{"formula": "CaAgP", "sg": "P-62m", "xc": "mBJ", "theoretical energy band gap [eV]": 0.20}